Calculated properties

Q: What does DFT-LDA give for a neutral H interstitial in Si3Ge2Sn (P3m1) (under +1% of biaxial strain in the (0001) plane (on the ordered crystal's own axes), 24-atom cell) (remark: doubtful)?
A: The net μ$_{spin}$ per cell is 0.006 μ_B and the maximum local spin moment is 0.000 μ_B.

Task: estimate the DFT (PBE) result for the point defect $\mathrm{Cu_{Zn}}$ in ordered Mg$_{0.5}$Zn$_{0.5}$O (P-4m2) (1 in 8).
Answer: net μ$_{spin}$ per cell 0.999 μ_B and maximum local spin moment 0.578 μ_B

Task: estimate the DFT-LDA result for the point defect $\mathrm{P_{S}}$ in ordered In$_{0.5}$Ga$_{0.5}$S$_{0.25}$Se$_{0.75}$ (P3m1) (1 in 4) (remark: doubtful: the moment doesn't fit the electron count, so bands are partly filled on this k-mesh).
Answer: net μ$_{spin}$ per cell 0.553 μ_B and maximum local spin moment 0.110 μ_B

Q: What does DFT-LDA give for the point defect $\mathrm{V_{Cr}}$ (q = 0) in rhombohedral chromium tribromide (32-atom cell)?
A: The net μ$_{spin}$ per cell is 18 μ_B and the maximum local spin moment is 3.128 μ_B.

Q: What does DFT (PBEsol) give for the point defect $\mathrm{V_{P}}$ (q = 0) (site 4 of 4) in Al$_{6}$P$_{4}$AsSb (Cm) (36-atom cell) (remark: doubtful)?
A: The net μ$_{spin}$ per cell is 0.332 μ_B and the maximum local spin moment is 0.025 μ_B.

Task: estimate the BLYP result for a neutral N vacancy (next to 2 Si) in Sn3Si3N8 (P-6) (28-atom cell) (remark: doubtful).
Answer: net μ$_{spin}$ per cell 0.325 μ_B and maximum local spin moment 0.041 μ_B

Task: estimate the DFT-LDA result for the point defect $\mathrm{Sb_{Se}}$ (site 1 of 2) in ordered MoS$_{0.5}$SeTe$_{0.5}$ (P-3m1) (1 in 12) (remark: doubtful).
Answer: net μ$_{spin}$ per cell 0.000 μ_B and maximum local spin moment 0.000 μ_B

Task: estimate the DFT (r2SCAN) result for the point defect $\mathrm{C_{N}}$ (site 2 of 2) in beta-silicon nitride (6.25% C).
Answer: net μ$_{spin}$ per cell 1 μ_B and maximum local spin moment 0.388 μ_B

Task: estimate the r2SCANh result for the point defect $\mathrm{In_{Ge}}$ (site 2 of 2) in ordered Ge$_{0.75}$Si$_{0.25}$O$_{2}$ (Cmmm) (1 in 6) (remark: doubtful).
Answer: net μ$_{spin}$ per cell 0.000 μ_B and maximum local spin moment 0.000 μ_B

Q: What does DFT (PBE) give for the point defect $\mathrm{Nb_{Zr}}$ in cubic manganese hexafluorozirconate (1 in 4) (remark: doubtful)?
A: The net μ$_{spin}$ per cell is 19 μ_B and the maximum local spin moment is 4.916 μ_B.

Task: estimate the HSE03 result for Mn substituting for Pb (6-fold site) in Rh3Pb2Se2 (R-3m) (1 in 8).
Answer: net μ$_{spin}$ per cell 5.07 μ_B and maximum local spin moment 4.555 μ_B

Task: estimate the DFT-LDA result for the point defect $\mathrm{Ta_{Ti}}$ in TiSnS$_{4}$ (P3m1) (1 in 4) (remark: doubtful).
Answer: net μ$_{spin}$ per cell 0.014 μ_B and maximum local spin moment 0.003 μ_B

Task: estimate the rev-vdW-DF2 result for the point defect $\mathrm{V_{Bi}}$ (q = 0) (site 1 of 2) in GeBi$_{2}$Se$_{2}$Te$_{2}$ (R3m) (28-atom cell) (remark: doubtful).
Answer: net μ$_{spin}$ per cell 0.160 μ_B and maximum local spin moment 0.022 μ_B

Q: What does DFT (PBE) give for the point defect $\mathrm{Pb_{Bi}}$ in rhombohedral bismuth ferrite (R3c) (1 in 6)?
A: The net μ$_{spin}$ per cell is 1.002 μ_B and the maximum local spin moment is 3.697 μ_B.

Task: estimate the DFT-LDA result for Cl substituting for S (next to 3 Hf) in Hf2ZrS2Se4 (P3m1) (12.5% Cl) (remark: doubtful).
Answer: net μ$_{spin}$ per cell 0.001 μ_B and maximum local spin moment 0.000 μ_B

Q: What does DFT (PBE) give for a neutral F vacancy in AlF3 (Pm-3m) (32-atom cell)?
A: The net μ$_{spin}$ per cell is 1 μ_B and the maximum local spin moment is 0.076 μ_B.

Q: What does DFT-LDA give for a neutral Y vacancy in YSc2InN4 (I-4m2) (32-atom cell) (remark: doubtful: the moment doesn't fit the electron count, so bands are partly filled on this k-mesh)?
A: The net μ$_{spin}$ per cell is 0.610 μ_B and the maximum local spin moment is 0.074 μ_B.

Task: estimate the vdW-DF-cx result for the point defect $\mathrm{Ga_{Si}}$ in Hg$_{2}$SiO$_{4}$ (Fddd) (1 in 4) (remark: doubtful: the moment doesn't fit the electron count, so bands are partly filled on this k-mesh).
Answer: net μ$_{spin}$ per cell 0.883 μ_B and maximum local spin moment 0.084 μ_B

Task: estimate the DFT (PBE) result for the point defect $\mathrm{Al_{Sn}}$ in Sr$_{2}$HfSnO$_{6}$ (C2/m) (1 in 4) (remark: doubtful: the moment doesn't fit the electron count, so bands are partly filled on this k-mesh).
Answer: net μ$_{spin}$ per cell 0.781 μ_B and maximum local spin moment 0.124 μ_B

Task: estimate the DFT (PBEsol) result for the point defect $\mathrm{V_{La}}$ (q = 0) in LaSi$_{2}$TaO$_{8}$ (I-4m2) (48-atom cell).
Answer: net μ$_{spin}$ per cell 2.99 μ_B and maximum local spin moment 0.175 μ_B

Q: What does DFT-LDA give for the point defect $\mathrm{Pt_{Li}}$ in rock-salt lithium chloride (1 in 16)?
A: The net μ$_{spin}$ per cell is 1 μ_B and the maximum local spin moment is 0.638 μ_B.

Q: What does DFT (PBE) give for the point defect $\mathrm{Pb_{Li}}$ in lithium phosphate (Li$_{3}$PO$_{4}$) (P-43n) (1 in 12)?
A: The net μ$_{spin}$ per cell is 1 μ_B and the maximum local spin moment is 0.255 μ_B.

Q: What does rSCAN give for the point defect $\mathrm{N_{O}}$ (site 3 of 3) in tantalum pentoxide (Ta$_{2}$O$_{5}$) (Pmmn) (5% N) (remark: doubtful)?
A: The net μ$_{spin}$ per cell is 1 μ_B and the maximum local spin moment is 0.532 μ_B.

Task: estimate the WC result for the point defect $\mathrm{As_{Se}}$ in rock-salt calcium selenide (1 in 16) (remark: doubtful: the moment doesn't fit the electron count, so bands are partly filled on this k-mesh).
Answer: net μ$_{spin}$ per cell 0.779 μ_B and maximum local spin moment 0.291 μ_B

Q: What does PBE+D3(BJ) give for the point defect $\mathrm{Ge_{Al}}$ (site 1 of 4) in ordered AlTe$_{0.25}$Se$_{0.25}$S$_{0.5}$ (P3m1) (1 in 16) (remark: doubtful)?
A: The net μ$_{spin}$ per cell is 0.084 μ_B and the maximum local spin moment is 0.009 μ_B.

Q: What does revPBE give for the point defect $\mathrm{V_{N}}$ (q = 0) (site 6 of 8) in ordered In$_{0.375}$Al$_{0.625}$N (Pm) (32-atom cell) (remark: doubtful)?
A: The net μ$_{spin}$ per cell is 0.365 μ_B and the maximum local spin moment is 0.026 μ_B.

Task: estimate the DFT (PBE) result for the point defect $\mathrm{Be_{B}}$ in calcite-type scandium borate (1 in 6) (remark: doubtful).
Answer: net μ$_{spin}$ per cell 0.999 μ_B

Task: estimate the DFT-LDA result for the point defect $\mathrm{N_{O}}$ in sodium sulfate-V (1 in 16).
Answer: net μ$_{spin}$ per cell 1 μ_B and maximum local spin moment 0.726 μ_B

Task: estimate the hybrid DFT (HSE06) result for the point defect $\mathrm{C_{N}}$ (site 2 of 4) in ordered In$_{0.75}$Ga$_{0.25}$N (P3m1) (25% C) (remark: doubtful).
Answer: net μ$_{spin}$ per cell 0.125 μ_B and maximum local spin moment 0.068 μ_B

Task: estimate the DFT (PBEsol) result for the point defect $\mathrm{H_{i}}$ (q = 0) in Si$_{6}$GeC$_{5}$ (P31m) (36-atom cell) (remark: doubtful: the moment doesn't fit the electron count, so bands are partly filled on this k-mesh).
Answer: net μ$_{spin}$ per cell 0.786 μ_B and maximum local spin moment 0.099 μ_B

Q: What does DFT-LDA give for the point defect $\mathrm{F_{i}}$ (q = 0) in hexagonal lanthanum oxide (30-atom cell) (remark: doubtful: the moment doesn't fit the electron count, so bands are partly filled on this k-mesh)?
A: The net μ$_{spin}$ per cell is 0.831 μ_B and the maximum local spin moment is 0.087 μ_B.

Task: estimate the hybrid DFT (HSE06) result for Ga substituting for Si in ZnSiN2 (R3m) (1 in 7) (remark: doubtful).
Answer: net μ$_{spin}$ per cell 0.000 μ_B and maximum local spin moment 0.000 μ_B